{"compound": "a-InGaO (In:Ga = 1:2)", "system": "In atom (with a share of the trapped electrons; neighbours O at 2.15, 2.21, 2.26, 2.41 and 2.58 Å; nearest metal Ga at 2.79 Å; 1.75 Å from the defect) at an O vacancy (charge 0; the missing O was bonded to 2 In and 1 Ga; nearest metals Ga at 1.5 Å, In at 1.8 Å, In at 2.3 Å, Ga at 3.4 Å and Ga at 3.4 Å)", "method": "HSE06 on r²SCAN geometries", "remark": "such values missed their lab check, which had only other elements; a learned potential made the glass", "nuclear quadrupole interaction constant C_Q(¹¹⁵In) [MHz]": -322, "EFG asymmetry parameter η": 0.81}
{"compound": "amorphous In-Ga-Zn oxide (In:Ga:Zn = 5:1:6)", "system": "In atom (bonded to 6 O at 2.11 to 2.19 Å), defect-free, quenched sample 7", "method": "LAK on r²SCAN geometries", "remark": "such values missed their lab check, which had only other elements; a learned potential made the glass", "nuclear quadrupole interaction constant C_Q(¹¹⁵In) [MHz]": 78}
{"compound": "In-Ga-Zn oxide (amorphous, 3:1:1 metal atomic ratio)", "system": "In atom (bonded to 6 O at 2.09 to 2.36 Å), defect-free quenched configuration #5", "method": "LAK on r²SCAN geometries", "remark": "such values missed their lab check, which had only other elements; a learned potential made the glass", "nuclear quadrupole interaction constant C_Q(¹¹⁵In) [MHz]": -187}
{"compound": "a-InZnO (In:Zn = 5:1)", "system": "In atom (bonded to 6 O; 2.67 Å from the defect) at an O vacancy holding two H (charge +2; as one H on metal and a hydroxyl; the missing O was bonded to 3 In; nearest metals In at 2.0 Å, In at 2.3 Å, In at 2.7 Å, Zn at 2.8 Å and In at 3.5 Å)", "method": "LAK on r²SCAN geometries", "remark": "such values missed their lab check, which had only other elements; a learned potential made the glass", "nuclear quadrupole interaction constant C_Q(¹¹⁵In) [MHz]": -273}
{"compound": "InGaZnO4 in a low-density amorphous state at 5.53 g/cm³", "system": "In atom (bonded to 4 O; to 5 O without the defect; 2.51 Å from the defect) at an O vacancy with one H 2.5 Å away (charge -1; as H on metal; the missing O was bonded to 4 In; the metals nearest to the vacant site are In at 1.9 Å, In at 2.0 Å, In at 2.5 Å, In at 2.7 Å and Ga at 3.6 Å)", "method": "DFT (r2SCAN)", "remark": "such values missed their lab check, which had only other elements; a learned potential made the glass; metals trap two of the electrons, and in HSE06 such forms are almost never as stable as charge +1; includes a lasting rearrangement of the glass", "nuclear quadrupole interaction constant C_Q(¹¹⁵In) [MHz]": 274, "EFG asymmetry parameter η": 0.31}
{"compound": "a-InZnO (In:Zn = 2:1)", "system": "In atom (bonded to 7 O; 3.89 Å from the defect) at interstitial H (charge -1; as H on metal; nearest metals In at 1.8 Å, Zn at 2.2 Å, Zn at 2.5 Å, In at 2.7 Å and In at 3.0 Å)", "method": "DFT (r2SCAN)", "remark": "such values missed their lab check, which had only other elements; a learned potential made the glass; usually not the lowest form at this charge; includes a lasting rearrangement of the glass", "nuclear quadrupole interaction constant C_Q(¹¹⁵In) [MHz]": -88, "EFG asymmetry parameter η": 0.87}
{"compound": "a-InGaO (In:Ga = 3:1)", "system": "In atom (bonded to 6 O; 2.82 Å from the defect) at an O vacancy with one H 2.3 Å away (charge -1; as H on metal; the missing O was bonded to 4 In; the metals nearest to the vacant site are Ga at 1.6 Å, In at 2.2 Å, In at 2.3 Å, In at 2.6 Å and In at 3.7 Å)", "method": "DFT (r2SCAN)", "remark": "such values missed their lab check, which had only other elements; a learned potential made the glass; it may ionize in a larger cell; metals trap two of the electrons, and in HSE06 such forms are almost never as stable as charge +1", "nuclear quadrupole interaction constant C_Q(¹¹⁵In) [MHz]": 133, "EFG asymmetry parameter η": 0.56}
{"compound": "In-Ga-Zn oxide (amorphous, 3:2:1 metal atomic ratio)", "system": "In atom (bonded to 6 O at 2.09 to 2.57 Å), defect-free quenched configuration #8", "method": "r²SCAN with semicore states", "remark": "such values missed their lab check, which had only other elements; a learned potential made the glass", "nuclear quadrupole interaction constant C_Q(¹¹⁵In) [MHz]": -213}
{"compound": "amorphous In-Ga-Zn oxide (In:Ga:Zn = 10:1:1)", "system": "In atom (bonded to 6 O; 2.63 Å from the defect) at interstitial H (charge -1; as a hydroxyl; nearest metals In at 2.6 Å, In at 2.6 Å, In at 2.7 Å, In at 2.8 Å and In at 3.1 Å)", "method": "HSE06 on r²SCAN geometries", "remark": "such values missed their lab check, which had only other elements; a learned potential made the glass; it may ionize in a larger cell; metals trap two of the electrons, and in HSE06 such forms are almost never as stable as charge +1; the sign means little, as η is near 1", "nuclear quadrupole interaction constant C_Q(¹¹⁵In) [MHz]": 126}
{"compound": "a-InZnO (In:Zn = 1:2)", "system": "In atom (bonded to 6 O; 3.44 Å from the defect) at an O vacancy (charge +2; the missing O was bonded to 2 In and 2 Zn; nearest metals Zn at 1.7 Å, In at 2.2 Å, In at 2.3 Å, Zn at 2.9 Å and Zn at 3.2 Å)", "method": "DFT (r2SCAN)", "remark": "such values missed their lab check, which had only other elements; a learned potential made the glass", "nuclear quadrupole interaction constant C_Q(¹¹⁵In) [MHz]": -153, "EFG asymmetry parameter η": 0.33}
{"compound": "a-InGaO (In:Ga = 2:1)", "system": "In atom (bonded to 5 O; to 7 O without the defect; 2.70 Å from the defect) at an O vacancy (charge +2; the missing O was bonded to 1 In and 2 Ga; nearest metals Ga at 2.6 Å, In at 2.7 Å, In at 2.9 Å, Ga at 2.9 Å and Ga at 3.5 Å)", "method": "DFT (r2SCAN)", "remark": "such values missed their lab check, which had only other elements; a learned potential made the glass; includes a lasting rearrangement of the glass", "nuclear quadrupole interaction constant C_Q(¹¹⁵In) [MHz]": 253, "EFG asymmetry parameter η": 0.58}
{"compound": "a-InZnO (In:Zn = 1:5)", "system": "In atom (bonded to 6 O at 2.07 to 2.42 Å), defect-free quenched configuration #5", "method": "LAK on r²SCAN geometries", "remark": "such values missed their lab check, which had only other elements; a learned potential made the glass", "nuclear quadrupole interaction constant C_Q(¹¹⁵In) [MHz]": -294}